delta-Pd2Al3 (11-20), 4.2-Å-thick slab / DFT-r2SCAN / density of states within about 0.2 eV of the Fermi level 0.589 states/eV per atom
ZrCo2P2 (space group I4/mmm, no. 139) / DFT-r2SCAN / density of states within about 0.2 eV of the Fermi level 0.324 states/eV per atom / spin polarisation near the Fermi level -10.57 % / largest spin moment on one atom 0.652 μB
Fe3B (010) (space group Pnma, no. 62), 16.3-Å-thick slab / DFT-HSE06 / density of states within about 0.2 eV of the Fermi level 0.234 states/eV per atom / spin polarisation near the Fermi level -13.73 % / largest spin moment on one atom 2.990 μB
Bi3Se3O (0001) (space group P63/m, no. 176), 15.1-Å-thick slab / DFT-r2SCAN / density of states within about 0.2 eV of the Fermi level 0.422 states/eV per atom
NbMo (311) (space group Fd-3m, no. 227), 7.7-Å-thick slab / optPBE-vdW / density of states within about 0.2 eV of the Fermi level 1.020 states/eV per atom
Y2Au2Bi (space group P4/mbm), (100) surface, 11.8 Å film / DFT-r2SCAN / density of states within about 0.2 eV of the Fermi level 0.629 states/eV per atom
W5Ag (100) (space group Cmmm, no. 65), 9.1-Å-thick slab / r2SCAN+SOC / density of states within about 0.2 eV of the Fermi level 0.898 states/eV per atom
MnRh2Al (space group Fm-3m), (110) surface, 6.3 Å film / MVS / density of states within about 0.2 eV of the Fermi level 0.585 states/eV per atom / largest spin moment on one atom 4.196 μB
Rh2Al3 (space group P-3m1, no. 164) / vdW-DF3-opt1 / density of states within about 0.2 eV of the Fermi level 0.570 states/eV per atom
ZrNb3C3 (11-20) (space group R3m, no. 160), 6.3-Å-thick slab / HISS / density of states within about 0.2 eV of the Fermi level 0.503 states/eV per atom
Ti4CrPd3 (110) (space group P4/mmm, no. 123), 8.3-Å-thick slab / DFT-r2SCAN / density of states within about 0.2 eV of the Fermi level 0.821 states/eV per atom / spin polarisation near the Fermi level 3.94 % / largest spin moment on one atom 3.135 μB
Au5Ag4In2 (010) (space group Pbam, no. 55), 9.3-Å-thick slab / TASK (remark: doubtful) / density of states within about 0.2 eV of the Fermi level 0.233 states/eV per atom
CeCu2Si2, (100)-oriented film, thickness of about 8 Å, with substitution of the outermost Ce by La / DFT-r2SCAN / density of states within about 0.2 eV of the Fermi level 0.704 states/eV per atom
YRh2Sn (100) (space group I4/mmm, no. 139), 4.5-Å-thick slab / TM / density of states within about 0.2 eV of the Fermi level 0.490 states/eV per atom
Fe2CoNi4 (space group I4/mmm), (110) surface, 5.2 Å film / DFT-PBEsol / density of states within about 0.2 eV of the Fermi level 1.420 states/eV per atom / spin polarisation near the Fermi level -68.47 % / largest spin moment on one atom 2.939 μB
Cr2Pt6B (space group Fm-3m, no. 225) / DFT-r2SCAN (remark: doubtful) / density of states within about 0.2 eV of the Fermi level 0.792 states/eV per atom
Fe2Pt3 (100) (space group Fdd2, no. 43), 9.2-Å-thick slab / DFT (LDA) / density of states within about 0.2 eV of the Fermi level 0.961 states/eV per atom / spin polarisation near the Fermi level -55.21 % / largest spin moment on one atom 3.068 μB
Mn3Pt2Ni5 (110) (space group Pmmm, no. 47), 8.4-Å-thick slab / DFT-PBEsol / density of states within about 0.2 eV of the Fermi level 1.265 states/eV per atom / spin polarisation near the Fermi level 0.95 % / largest spin moment on one atom 3.660 μB
Ca2PdAu, (110)-oriented film, ≈10-Å-thick layer / DFT-HSE06 / density of states within about 0.2 eV of the Fermi level 0.331 states/eV per atom
RuO2 (space group C2/m), (100) surface, 20.7 Å film / r2SCAN+rVV10 / density of states within about 0.2 eV of the Fermi level 0.546 states/eV per atom
LaRhAsF (space group P4/nmm, no. 129) / MS-B86bl (remark: doubtful: the average over energy may be far from the value at the Fermi level itself, and can even change the other way) / density of states within about 0.2 eV of the Fermi level 0.358 states/eV per atom
SrNi4Ga2 (101) (space group I4/mcm, no. 140), 13.1-Å-thick slab / DFT-HSE06 / density of states within about 0.2 eV of the Fermi level 0.477 states/eV per atom
Nb2Co3Ge (space group P63/mmc), (10-10) surface, 12.6 Å film / DFT-r2SCAN / density of states within about 0.2 eV of the Fermi level 1.078 states/eV per atom
Zr3NbC2N2 (11-20) (space group P-6m2, no. 187), 6.3-Å-thick slab / r2SCAN+D3(BJ) / density of states within about 0.2 eV of the Fermi level 0.550 states/eV per atom
Ag5Sn (010) (space group C2/m, no. 12), 8.8-Å-thick slab / DFT-r2SCAN / density of states within about 0.2 eV of the Fermi level 0.238 states/eV per atom
Rh3Sn4 (100) (space group C2/m, no. 12), 18.8-Å-thick slab / DFT-PBEsol / density of states within about 0.2 eV of the Fermi level 0.476 states/eV per atom
La2GaTe (001) (space group Cmcm, no. 63), 8.7-Å-thick slab / DFT-r2SCAN / density of states within about 0.2 eV of the Fermi level 0.779 states/eV per atom
AgAuPdSn (space group P3m1), (11-20) surface, 6.2 Å film / HSE03 / density of states within about 0.2 eV of the Fermi level 0.323 states/eV per atom
TaMoS3Se (space group Pmc21, no. 26), two-dimensional (2D) nanosheet, number of layers: 2 / DFT-r2SCAN / density of states within about 0.2 eV of the Fermi level 0.382 states/eV per atom
Ag9Cu (space group Pmmm) / r2SCAN+D3(BJ)-ATM / density of states within about 0.2 eV of the Fermi level 0.246 states/eV per atom
RhNiP (100) (space group P4/nmm, no. 129), 8.7-Å-thick slab / r2SCAN+rVV10 / density of states within about 0.2 eV of the Fermi level 0.399 states/eV per atom
V5Cr4Zn (101) (space group P4/mmm, no. 123), 5.7-Å-thick slab / HSE12s / density of states within about 0.2 eV of the Fermi level 0.598 states/eV per atom